Simulation summary

GeSe, sheet
functional: PET-OMat-S (machine-learned potential)
remark: doubtful: it relaxed to a cell whose proportions differ from the given one's by over 8%
lowest optical-branch frequency at the BZ center (negative for an imaginary mode): 68.56 1/cm